Computed values

Within r2SCAN, Ga impurity in IrSi [No. 62] (Δμi ≤ 0 and vacancy E_f ≥ 0 as the only bounds on the rich limits, no limits from other compounds) (remark: not checked against measurements) is found to have an equilibrium activation energy of diffusion as an interstitial, from its most stable site (Ir-rich) of 3.15 eV and an equilibrium activation energy of diffusion as an interstitial, from its most stable site (Si-rich) of 2.77 eV.
Within LAK on r2SCAN+rVV10 geometries, 2H-MoSe2 (P63/mmc) doped on the Se site to O/(O + Se) = 6.25% (2.0×10²¹ cm⁻³) (ordered uncharged dopants in a bulk layered crystal, r2SCAN+rVV10-optimized lattice of the undoped material, spin-orbit effects ignored) (remark: not checked against measurements) is found to have an energy of the conduction valley at 0.25 of the way from K to H relative to the band edge (undoped host) of 0.172 eV, a change on doping in the energy of the conduction valley at 0.25 of the way from K to H relative to the band edge of -0.250 eV, a depth of the valence valley at K below the valence band edge (undoped host) of 0.313 eV and a change on doping in the depth of the valence valley at K below the valence band edge of 0.199 eV.